Computed values

When Pt7InGe2 (space group I4/mmm, #139) is calculated with DFT (r2SCAN), the modulus of rigidity is 57 GPa and the modulus of elasticity in tension is 158 GPa.